r²SCAN+rVV10 predicts that (cyclopentadienyl)tris(dimethylamido)hafnium adsorbed on chlorinated monoclinic HfO2(-111), with 2.3 terminal Cl and 6.9 bridging Cl per nm² (1.31 nm² cell) (remark: not checked against measurements; includes the strain of a crowded layer) has a molecular adsorption energy (negative if bound) of -0.75 eV.